NEt3 adsorbed on Si(100)-(2×1), with one H on each dimer atom, coverage 0.85 per nm², intact by r2SCAN+rVV10 -> nearest nonbonded approach of adsorbate N to surface H 2.56 Å
NMe3 adsorbed on diamond(100)-(2×1), with one H on each dimer atom, coverage 0.99 per nm², intact by r2SCAN+rVV10 -> nearest nonbonded approach of adsorbate N to surface H 2.59 Å
N2O on TiN(111) with surface NH groups at full coverage in the next nitrogen lattice positions, non-dissociative adsorption, θ = 1.08 nm⁻² by r2SCAN+rVV10 (remark: an idealized termination) -> nearest nonbonded approach of adsorbate N to surface H 2.46 Å, largest N-O bond length change upon adsorption 0.001 Å, largest change in N-N bond length on adsorption 0.000 Å